compound & space group & method & remark & K/G & speed of sound (longitudinal) [km s⁻¹] & shear wave velocity [km s⁻¹] & mean sound velocity v$_{m}$ [km s⁻¹] & Debye characteristic temperature [K] & minimum lattice thermal conductivity κ$_{min}$ [W/(m·K)] \\
\hline
YGe$_{3}$ & Cmcm & r2SCAN & metallic, and in good metals electrons carry most of the heat & 1.41 & 5.04 & 3.04 & 3.36 & 365 & 0.82 \\